Computed values

| crystal | symmetry | functional | volume [Å³ per atom] |
|---|---|---|---|
| ScY6GdSi8O28 | P1, No. 1 | r2SCAN | 12.7 |